{"compound": "tetragonal NiCo4", "space_group": "I4/mmm", "method": "MS0", "DOS within ~0.2 eV of EF [states/eV per atom]": 0.698, "spin polarisation of the electronic states near the Fermi level [%]": -56.49, "maximum spin magnetic moment on a single atom [Bohr magnetons]": 1.779}
{"compound": "Cs4RbKAs2", "space_group": "P-6m2", "method": "PET-MAD-S 1.6 (machine-learned potential)", "frequency of the lowest Γ-point optical mode (negative values denote imaginary frequencies) [cm⁻¹]": 34.68}
{"compound": "Al4SbSe3", "space_group": "I4/mmm", "method": "r²SCAN+SOC", "heat of formation [eV per atom]": -0.37}
{"compound": "Ni3ZnAl2", "space_group": "P4/mmm", "method": "vdW-DF-C09", "computed energy band gap [eV]": 0.00}